First-principles data

Calculations on C6ON4 in P21/c with the study of doping limits (r²SCAN+rVV10, against HSE06's band edges) yield an n-type doping limit (E_CBM − E_F) of 2.41 eV.

With the study of doping limits (r²SCAN, against HSE06's band edges), we obtain for tetragonal Ag2CuPS4 in I-4 an n-type doping limit (E_CBM − E_F) of 1.235 eV and a p-type doping limit relative to the valence band maximum of -0.41 eV.

Calculations on orthorhombic NaInSn2 in P2_12_12_1 with the study of doping limits (r²SCAN, against HSE06's band edges) yield an n-type doping limit (E_CBM − E_F) of -0.39 eV and a p-type doping limit relative to the valence band maximum of 0.19 eV.

Calculations on defect chalcopyrite zinc aluminum selenide with the study of doping limits (r²SCAN+rVV10, against HSE06's band edges) yield an n-type doping limit (E_CBM − E_F) of 0.49 eV and a p-type doping limit relative to the valence band maximum of 0.86 eV.

Calculations on monoclinic Na3GaS3 in P2_1/c with the study of doping limits (r²SCAN, against HSE06's band edges) yield an n-type doping limit (E_CBM − E_F) of 0.877 eV.

With the study of doping limits (r²SCAN+rVV10, against HSE06's band edges), we obtain for tetragonal Cu2BeSiTe4 in I-42m an n-type doping limit (E_CBM − E_F) of 0.71 eV, a p-type doping limit relative to the valence band maximum of -0.24 eV and a lower of the two doping limits, each measured into the gap from its band edge of -0.24 eV.

With the study of doping limits (r²SCAN+rVV10, against HSE06's band edges), we obtain for orthorhombic ScInTe3 in Cmc2_1 an n-type doping limit (E_CBM − E_F) of 0.02 eV, a p-type doping limit relative to the valence band maximum of -0.22 eV and a larger of the n-type and p-type doping limits of 0.02 eV.

With the study of doping limits (r²SCAN+rVV10, against HSE06's band edges), we obtain for tetragonal In2GeTe in I-42d an n-type doping limit (E_CBM − E_F) of -0.41 eV and a p-type doping limit relative to the valence band maximum of 0.15 eV.

Calculations on CuPS in Pnma with the study of doping limits (r²SCAN, against HSE06's band edges) yield an n-type doping limit (E_CBM − E_F) of -0.196 eV and a p-type doping limit relative to the valence band maximum of -1.56 eV.

Calculations on tetragonal Mg2SnSiP4 in I-4 with the study of doping limits (r²SCAN+rVV10, against HSE06's band edges) yield an n-type doping limit (E_CBM − E_F) of 0.291 eV and a p-type doping limit relative to the valence band maximum of 0.78 eV.

With the study of doping limits (r²SCAN, against HSE06's band edges), we obtain for orthorhombic NaGe3P3 in Pmc2_1 an n-type doping limit (E_CBM − E_F) of 0.07 eV, a p-type doping limit relative to the valence band maximum of 0.71 eV and a lower of the two doping limits, each measured into the gap from its band edge of 0.07 eV.

With the study of doping limits (r²SCAN+rVV10, against HSE06's band edges), we obtain for chalcopyrite BeSnAs2 in I-42d an n-type doping limit (E_CBM − E_F) of 0.115 eV and a p-type doping limit relative to the valence band maximum of -0.40 eV.

With the study of doping limits (r²SCAN+rVV10, against HSE06's band edges), we obtain for orthorhombic CsNdZnTe3 in Cmcm an n-type doping limit (E_CBM − E_F) of 0.24 eV, a p-type doping limit relative to the valence band maximum of -0.13 eV and a larger of the n-type and p-type doping limits of 0.24 eV.

With the study of doping limits (r²SCAN, against HSE06's band edges), we obtain for Cd2ZnSe3 in Imm2 an n-type doping limit (E_CBM − E_F) of -0.74 eV, a p-type doping limit relative to the valence band maximum of -0.26 eV and a lower of the two doping limits, each measured into the gap from its band edge of -0.74 eV.

Calculations on trigonal Sm2O2Se in P-3m1 with the study of doping limits (r²SCAN+rVV10, against HSE06's band edges) yield an n-type doping limit (E_CBM − E_F) of -0.55 eV, a p-type doping limit relative to the valence band maximum of -0.55 eV and a lower of the two doping limits, each measured into the gap from its band edge of -0.55 eV.

With the study of doping limits (r²SCAN, against HSE06's band edges), we obtain for Sm2Sn2O7 in Fd-3m an n-type doping limit (E_CBM − E_F) of 0.14 eV and a p-type doping limit relative to the valence band maximum of 1.00 eV.